DFT results

Crystal; Theory; ΔE_coh (AFQMC − DFT) [eV/atom]
zircon-type yttrium orthoarsenate; AFQMC on cohesion (against r2SCAN); 0.09